Calculated properties

With rev-vdW-DF2, we obtain for Si2H6 on the Si-terminated PtSi(011) surface (axes b < a < c) with a precoverage of 5.1 F per nm² (A = 1.58 nm²) (remark: it may split as it lands) a longest Si-H bond length within the adsorbate of 1.56 Å and a Si-Si bond length within the adsorbate of 2.35 Å.